formula, symmetry, functional, result
Ba3Fe2O5Te, P4/mmm, r²SCAN, electron DOS mass m_de 19 m₀; CB effective density of states at 300 K 2.1e+21 cm⁻³; energy of the next same-spin conduction band above the lowest conduction band 0.00 eV; m_h* 0.73 m₀; m_h* (DOS) 8.5 m₀; N_v at 300 K 6.2e+20 cm⁻³
BaNi2S4, P21/m, r²SCAN, electron DOS mass m_de 2.3 m₀; CB effective density of states at 300 K 8.9e+19 cm⁻³; energy separation to the next conduction band 0.29 eV; m_h* 3.3 m₀; m_h* (DOS) 3.7 m₀; N_v at 300 K 1.8e+20 cm⁻³
TlGdP2S6, P21, r2SCAN+rVV10, electron DOS mass m_de 16 m₀; CB effective density of states at 300 K 1.7e+21 cm⁻³; energy of the next same-spin conduction band above the lowest conduction band 0.00 eV; separation between the spin-up and spin-down conduction band minima 0.10 eV; m_h* 1.2 m₀; m_h* (DOS) 1.6 m₀
Rb2Sn(IO3)6, R-3, r²SCAN, electron DOS mass m_de 1.1 m₀; CB effective density of states at 300 K 2.9e+19 cm⁻³; energy separation to the next conduction band 0.26 eV; m_h* 9.4 m₀; m_h* (DOS) 13 m₀; N_v at 300 K 1.2e+21 cm⁻³
In2GeS4, C2/m, r²SCAN, electron DOS mass m_de 0.58 m₀; CB effective density of states at 300 K 1.1e+19 cm⁻³; energy separation to the next conduction band 0.94 eV; m_h* 0.44 m₀; m_h* (DOS) 1.3 m₀; N_v at 300 K 3.9e+19 cm⁻³
Na4CoRh3O8, R-3m, r2SCAN+U, electron DOS mass m_de 3.7 m₀; CB effective density of states at 300 K 1.8e+20 cm⁻³; energy separation to the next conduction band 0.21 eV; m_h* 4.1 m₀; m_h* (DOS) 7.4 m₀; N_v at 300 K 5e+20 cm⁻³
Cs2RbAgCl4, Cmcm, r2SCAN+rVV10, electron DOS mass m_de 0.55 m₀; CB effective density of states at 300 K 1e+19 cm⁻³; energy separation to the next conduction band 0.18 eV; m_h* 15 m₀; m_h* (DOS) 12 m₀; N_v at 300 K 9.9e+20 cm⁻³
KVO(AsO4), Pna21, r2SCAN+U, electron DOS mass m_de 5.0 m₀; CB effective density of states at 300 K 2.8e+20 cm⁻³; energy of the next same-spin conduction band above the lowest conduction band 0.00 eV; separation between the spin-up and spin-down conduction band minima 0.80 eV; m_h* 17 m₀; m_h* (DOS) 6.1 m₀